Simulation summary

gas-phase dissociation PHMe⁺ → PH + CH3⁺ | ωB97M-V//ωB97X-D3(BJ) (remark: not checked against measurements) | energy of dissociation at 0 K: 4.11 eV
dissociation of AsO2H⁻ into AsO2⁻ and H in the gas phase | ωB97M-V//ωB97X-D3(BJ) (remark: not checked against measurements) | energy of dissociation at 0 K: 0.97 eV
the gas-phase dissociation Sn(OtBu)3⁺ → Sn(OtBu)2⁺ + OtBu | ωB97M-V//ωB97X-D3(BJ) (remark: not checked against measurements) | energy of dissociation at 0 K: 3.04 eV
the gas-phase dissociation Ru(allyl)2(cod)⁺ → Ru(allyl)2 + cod⁺, cod: 1,5-cyclooctadiene | ωB97M-V//ωB97X-D3(BJ) (remark: not checked against measurements; a ground state's spin is unsure) | energy of dissociation at 0 K: 4.06 eV
gas-phase dissociation Ni(OH)(acac)⁻ → Ni(OH)⁻ + acac, acac: acetylacetonato | ωB97M-V//ωB97X-D3(BJ) (remark: not checked against measurements; a ground state's spin is unsure) | energy of dissociation at 0 K: 4.29 eV
the gas-phase dissociation SO(OH)2⁺ → S(OH)2⁺ + O, parent molecule: sulfurous acid | ωB97M-V//ωB97X-D3(BJ) (remark: not checked against measurements) | energy of dissociation at 0 K: 3.38 eV
the gas-phase dissociation SiH(NHMe)⁺ → Si(NHMe)⁺ + H | ωB97M-V//ωB97X-D3(BJ) (remark: not checked against measurements) | energy of dissociation at 0 K: 1.43 eV
reaction AlH(OH)⁺(g) → Al(OH)(g) + H⁺(g) | ωB97M-V//ωB97X-D3(BJ) (remark: not checked against measurements) | energy of dissociation at 0 K: 7.81 eV
gas-phase dissociation AlH(AsH3)⁻ (rearranged) → Al(AsH3)⁻ + H | ωB97M-V//ωB97X-D3(BJ) (remark: not checked against measurements) | energy of dissociation at 0 K: 4.73 eV
gas-phase dissociation ZrF4(PMe3)⁺ → ZrF4⁺ + PMe3 | ωB97M-V//ωB97X-D3(BJ) (remark: not checked against measurements) | energy of dissociation at 0 K: 6.19 eV
the gas-phase dissociation ZnMe(OiPr)⁻ → Zn(OiPr)⁻ + CH3 | ωB97M-V//ωB97X-D3(BJ) (remark: not checked against measurements; the ion is at best metastable) | energy of dissociation at 0 K: 1.31 eV
gas-phase dissociation AlMe2(hfac)⁺ → AlMe(hfac) + CH3⁺, hfac: hexafluoroacetylacetonato | ωB97M-V//ωB97X-D3(BJ) (remark: not checked against measurements) | energy of dissociation at 0 K: 3.53 eV
gas-phase dissociation SiH(OEt)2⁺ → Si(OEt)2 + H⁺ | ωB97M-V//ωB97X-D3(BJ) (remark: not checked against measurements) | energy of dissociation at 0 K: 8.96 eV
WO2Br⁺ → WOBr⁺ + O (gas phase) | ωB97M-V//ωB97X-D3(BJ) (remark: not checked against measurements) | energy of dissociation at 0 K: 5.95 eV
the gas-phase dissociation MoPhCl5⁺ (rearranged) → MoPhCl4 + Cl⁺ | ωB97M-V//ωB97X-D3(BJ) (remark: not checked against measurements) | energy of dissociation at 0 K: 7.69 eV
the gas-phase dissociation TiH2Cl2⁺ (rearranged) → TiHCl2 + H⁺ | ωB97M-V//ωB97X-D3(BJ) (remark: not checked against measurements; unsure, as CCSD(T) disagrees) | energy of dissociation at 0 K: 7.75 eV